Calculated properties

DFT-PBEsol run on CdZn3S3Se in R3m finished: lowest Γ-point phonon frequency excluding acoustic modes (imaginary reported as negative) = 41.39 cm⁻¹
DFT-PBEsol run on CuTi₅ in Cmmm finished: lowest Γ-point phonon frequency excluding acoustic modes (imaginary reported as negative) = 119.9 cm⁻¹
DFT-PBEsol run on Bi₅Ti₂S₁₂ in C2/m finished: lowest Γ-point phonon frequency excluding acoustic modes (imaginary reported as negative) = 33.06 cm⁻¹
SevenNet-0 (machine-learned potential) run on Pd₃Hf₅ in P4/mmm finished: lowest Γ-point phonon frequency excluding acoustic modes (imaginary reported as negative) = 34.61 cm⁻¹